1. zinc-blende GaAs [F-43m], S on As's site next to Si on Ga's site, charge 0: DFT (r2SCAN) (remark: such values missed their lab check; one k-point can split like atoms by about 0.3 eV) initial-state As 3d binding-energy shift from the perfect crystal (mean over 3 atoms 3.4 Å from the defect's centre) 0.03 eV, initial-state As 3d binding-energy shift from the perfect crystal (mean over 2 atoms 4.0 Å from the defect's centre) 0.09 eV, initial-state As 3d binding-energy shift from the perfect crystal (mean over 3 atoms 4.8 Å from the defect's centre) -0.03 eV